Calculated properties

compound	space group	system	method	remark	result
USi$_3$	Pm$\bar{3}$m, No. 221	Zr$_{\mathrm{U}}$, 1 of 8 replaced	DFT (PBEsol)	-	electronic density of states near the Fermi level (within about 0.4 eV) 0.781 states/eV per atom
AlGa$_2$N$_2$As	Pm, No. 6	neutral V$_{\mathrm{N}}$ (site 1 of 4), 24-atom host supercell, chemical potentials taken from the elemental phases	SevenNet-0 (machine-learned potential)	-	E$_{form}$ 1.05 eV
BiSn$_2$In$_9$	P4/mmm, No. 123	neutral C$_{\mathrm{i}}$, 24-atom host supercell, chemical potentials taken from the elemental phases	PET-MAD-S 1.6 (machine-learned potential)	-	E$_{form}$ 2.61 eV
TaVO5	P4/n	(100) surface, 3.4 Å film	WC	doubtful: the cell's symmetry or starting geometry may have kept it from a lower structure	electron affinity (EA) 6.00 eV
Ba2LaHfO6	C2/m	Zr substituting for Hf, 1 in 4	optB88-vdW	-	electronic density of states near the Fermi level (within about 0.4 eV) 0.918 states/eV per atom
IrCo2Ni	P-6m2	(11-20) surface, 3.9 Å film	r2SCAN+rVV10	doubtful: it includes the strain energy of another functional's geometry	surface energy per unit area 2.86 J m⁻²
GaIn$_4$P$_4$As	Imm2, No. 44	(100) facet, film 4.1 angstroms in thickness	DFT-LDA	-	electron affinity (EA) 4.19 eV
Ga$_2$Gd	P6/mmm, No. 191	-	DFT-LDA	-	net magnetization 2.37 μB per atom